Computed values

formula & space group & system & functional & shortest Ni–Ni distance [Å] & minimum interatomic distance r$_{min}$ for Ni-Si pairs [Å] & shortest Si–Si distance [Å] \\
\hline
NiSi2 & Fm-3m & randomly placed Ni atoms on Si sites, 12.1 per 100 lattice sites, or 18% of the Si sites & GGA-PBEsol & 2.28 & 2.19 & 2.54 \\